Simulation summary

- Rb2PdH2 (space group I4/mmm): LDA (remark: without LO-TO splitting) highest phonon wavenumber at q = 0 (without LO–TO splitting) 1745 cm^-1